Calculated properties

## InGaNAs (space group Pmm2)
PET-OMat-S (machine-learned potential) results
V/N: 19.5 Å^3/atom

## SnSiO4 (space group Imm2)
PBEsol results
me*: 0.73 m0

## SiO2 (space group I41/amd)
PBEsol results
remark: doubtful
lattice parameter c: 8.496 Å

## anti-Ruddlesden-Popper Sr4P2O (space group I4/mmm)
PBE results
V/N: 26.8 Å^3/atom